DFT results

Bi3Sb4ScSe6Te6 in #6; rev-vdW-DF2; electron effective mass: 0.22 m_e
Cd3Al2GaAs3Se3 in Cm; HSE06; electron effective mass: 0.10 m_e
As2BaSe6Te2 in #2; r²SCAN+SOC; electron effective mass: 0.72 m_e
ZrSnSSe3 in Pm, sheet, 1 layer; LDA; electron effective mass: 0.55 m_e